Computed values

When monoclinic Cu2GeS3 in #9 (temperature: 300) is calculated with r2SCAN, the lattice thermal conductivity along the c axis at room temperature (BTE, r2SCAN) is 6.11 W/(m·K). Experimentally, it has a thermal conductivity of 1.2 W/(m K) (polycrystal, 298 K).
When tetragonal KCa2LaF8 in #123 (temperature: 300) is calculated with r2SCAN, the lattice thermal conductivity along the c axis at room temperature (BTE, r2SCAN) is 3.05 W/(m·K).